Simulation summary

At the LDA level, TlCrF6 (R-3) (+1.5% isotropic strain within the (0001) plane) shows a net magnetic moment μ of 0.38 μ_B/atom. At the AM05 level, CoHgF2 (R-3m) (parallel spin configuration) shows a net magnetic moment μ of 0.69 μ_B/atom. At the r²SCAN level, Ta4Cr3C7 (R3) (two-up, one-down spin sequence) shows a net magnetic moment μ of 0.16 μ_B/atom. According to PBEsol+SOC, Mn2RhAuSb2 (P-4m2) has a net magnetic moment μ of 1.34 μ_B/atom.